Calculated properties

HfO₂(1̄11) (monoclinic, hydroxylated, terminal OH 2.3/nm², bridging OH 2.3/nm²), band of the symmetric N-C stretch of CH3 bonded to N (one mode per cell) at the reacting site after the step O-H* + SiMe2(NMe2)2 → O-SiMe2(NMe2)* + HNMe2, A_cell = 1.3 nm² by r2SCAN+rVV10 (remark: such values missed their lab check in r2SCAN+rVV10; the product may have lower forms) -> harmonic vibrational frequency 909 cm⁻¹, harmonic frequency with H replaced by D 805 cm⁻¹
OH/H-terminated Si(100)-(2×1) (one of each per dimer, all OH on the same side of the dimer row), band of the antisymmetric Hf-O stretch of O bonded to Hf and Si (mixed with the Si-O stretch of O bonded to Hf and Si; one mode per cell) at the reacting site after the step O-H* + O-HfCl3* → (O)2HfCl2* + HCl (earlier: HfCl4 binds at O-H and loses Cl as HCl), A_cell = 1.2 nm² by rev-vdW-DF2 (remark: the product may have lower forms) -> harmonic vibrational frequency 517 cm⁻¹
boron nitride (BN) in F4̄3m, boron interstitial, charge 0, C2v symmetry, local vibrational mode: the 2nd highest of 3, mostly of atoms other than the defect's B by r2SCAN (remark: may lie within the host's longitudinal optical band) -> harmonic frequency 1368 cm⁻¹
diamond-cubic germanium in Fd3̄m, defect pair of a substitutional indium impurity and a lithium interstitial defect, at the measured lattice, charge 0, C3v symmetry, local vibrational mode: the 2nd highest of 2, 2-fold degenerate by r2SCAN -> harmonic frequency 352 cm⁻¹, vibrational wavenumber in the harmonic approximation using a cell with 64 sites and a single k point 350 cm⁻¹, harmonic mode frequency ω (defect Li as ⁶Li instead of ⁷Li) 374 cm⁻¹